Simulation summary

Crystal	System	Functional	Remark	Result
water attack on cluster-modeled SiCN (Si(CH3)(NH2)2-NHSiH3) with Si-N bond rupture in aqueous solution	in neat water with 3 additional explicit waters, associative route	r2SCAN-D4/SMD//B3LYP-D4	this method missed its lab check; ωB97M-V's Si-N barriers are far below those from measured etch rates	ΔG‡ at 25 °C (maximum rise in G from the reactants or any prior minimum) 65.7 kJ/mol; common logarithm of the transition-state theory (TST) rate per bond per second in pure water at 25 °C 1.3
cleavage of the Si–N bond of the silicon nitride cluster model Si(NHSiH3)3-NH2 by H2SO4 in aqueous solution	3 additional explicit water molecules, 1 M preassociated etchant, alternative associative pathway, not the lowest path found	LC-ωPBE-D3(BJ)/SMD//B3LYP-D4	this method missed its lab check; rough, as a constrained structure stands in for a saddle; ωB97M-V's Si-N barriers are far below those from measured etch rates	ΔG‡ at 25 °C (maximum rise in G from the reactants or any prior minimum) 49.3 kJ/mol
aqueous cleavage of the Si-O bond of Si(OH)2-O in the ring Si(OH)2O(Si(OH)2O) (a cluster model of strained SiO2) by H3PO4	with 3 extra explicit water molecules and 1 M etchant, via an associative route other than the lowest route identified	ωB97M-V/SMD//B3LYP-D4	this method missed its lab check; a structure keeps a stray imaginary mode	ΔG‡ at 25 °C (maximum rise in G from the reactants or any prior minimum) 20.6 kJ/mol
water attack on cluster-modeled SiGe (SiH2(OH)-GeH3) with Si-Ge bond rupture in aqueous solution	in neat water with 3 additional explicit waters, associative route	ωB97M-V/SMD//B3LYP-D4	this method missed its lab check; ωB97M-V's barriers for Ge and SiGe are far above those from measured etch rates	ΔG‡ at 25 °C (maximum rise in G from the reactants or any prior minimum) 94.0 kJ/mol; common logarithm of the transition-state theory (TST) rate per bond per second in pure water at 25 °C -3.7